DFT results

## C28H40N2 in P-1, no. 2
r²SCAN+rVV10 results
valence-band separation E_v1 − E_v2: 0.02 eV

## K3BAs2 in C2/c
r²SCAN+rVV10 results
valence-band separation E_v1 − E_v2: 0.01 eV

## BaSr2TeO6 in P2_1/c, no. 14
DFT-r2SCAN results
valence-band separation E_v1 − E_v2: 0.00 eV

## AgVO3 in R-3
DFT-r2SCAN results
valence-band separation E_v1 − E_v2: 0.00 eV

## C8H6F3IO6S in P-1
r²SCAN+rVV10 results
valence-band separation E_v1 − E_v2: 0.04 eV

## NaPtNpO6 (sodium platinum neptunium oxide) in P-31c, no. 163
DFT-r2SCAN results
valence-band separation E_v1 − E_v2: 0.00 eV

## LaRhS3 (lanthanum rhodium sulfide) in Pnma, no. 62
DFT-r2SCAN results
valence-band separation E_v1 − E_v2: 0.00 eV

## Ba3OS2 in C2/c
r²SCAN+rVV10 results
valence-band separation E_v1 − E_v2: 0.00 eV